| compound | space group | case | functional | remark | result |
|---|---|---|---|---|---|
| hcp Hf | P63/mmc | r2SCAN structure | r²SCAN+SOC | - | product of bulk resistivity and electron mean free path for current along a, with constant mean free path 15.3 ×10⁻¹⁶ Ω m²; resistivity–mean free path product for transport along c, constant-λ approximation 12.6 ×10⁻¹⁶ Ω m²; ρλ product (constant mean free path, from the direction-averaged conductivity) 14.3 ×10⁻¹⁶ Ω m² |
| 3R-tantalum carbosulfide | No. 166 | r2SCAN lattice parameters and atomic positions | HSE06 | without dispersion, so weakly bound layers or chains may lie too far apart | product of bulk resistivity and electron mean free path for current along a, with constant mean free path 13.4 ×10⁻¹⁶ Ω m²; resistivity–mean free path product for transport along c, constant-λ approximation 360 ×10⁻¹⁶ Ω m²; ρλ product (constant mean free path, from the direction-averaged conductivity) 19.7 ×10⁻¹⁶ Ω m² |
| La3Al11 | No. 71 | structure optimized with r2SCAN, axes chosen so that c > b > a | LAK | - | product of bulk resistivity and electron mean free path for current along a, with constant mean free path 28.5 ×10⁻¹⁶ Ω m²; ρλ along the b axis at constant λ 25.1 ×10⁻¹⁶ Ω m²; resistivity–mean free path product for transport along c, constant-λ approximation 25.3 ×10⁻¹⁶ Ω m²; ρλ product (constant mean free path, from the direction-averaged conductivity) 26.2 ×10⁻¹⁶ Ω m² |
| Nb5Ge3B | No. 193 | r2SCAN lattice parameters and atomic positions | LAK | - | product of bulk resistivity and electron mean free path for current along a, with constant mean free path 18.1 ×10⁻¹⁶ Ω m²; resistivity–mean free path product for transport along c, constant-λ approximation 13.1 ×10⁻¹⁶ Ω m²; ρλ product (constant mean free path, from the direction-averaged conductivity) 16.1 ×10⁻¹⁶ Ω m² |
| HfAu3 | Pmmn | r2SCAN structure, axes a < c < b | HSE06 | - | product of bulk resistivity and electron mean free path for current along a, with constant mean free path 16.8 ×10⁻¹⁶ Ω m²; ρλ along the b axis at constant λ 9.70 ×10⁻¹⁶ Ω m²; resistivity–mean free path product for transport along c, constant-λ approximation 23.5 ×10⁻¹⁶ Ω m²; ρλ product (constant mean free path, from the direction-averaged conductivity) 14.6 ×10⁻¹⁶ Ω m² |
| ScCu2Si2 | No. 139 | - | r²SCAN+SOC | not checked against measurements | product of bulk resistivity and electron mean free path for current along a, with constant mean free path 18.4 ×10⁻¹⁶ Ω m²; resistivity–mean free path product for transport along c, constant-λ approximation 18.5 ×10⁻¹⁶ Ω m²; ρλ averaged over directions at constant λ 18.4 ×10⁻¹⁶ Ω m² |
| KHg2 | Imma | r2SCAN structure, axes a < b < c | PBEsol | - | product of bulk resistivity and electron mean free path for current along a, with constant mean free path 17.3 ×10⁻¹⁶ Ω m²; ρλ along the b axis at constant λ 16.0 ×10⁻¹⁶ Ω m²; resistivity–mean free path product for transport along c, constant-λ approximation 21.4 ×10⁻¹⁶ Ω m²; ρλ product (constant mean free path, from the direction-averaged conductivity) 17.9 ×10⁻¹⁶ Ω m² |
| C15 CuBe2 | - | r2SCAN lattice parameters and atomic positions | r2SCAN | - | resistivity–mean free path product, constant-λ approximation 13.3 ×10⁻¹⁶ Ω m² |